First-principles data

According to SOGGA, triclinic ZnInGaSe2STe in P1, triclinic (remark: doubtful: it includes the strain energy of another functional's geometry) has an E_mix (ref. ZnInGaSe3Te and ZnInGaS3Te, both P1) of 1.686 meV atom⁻¹.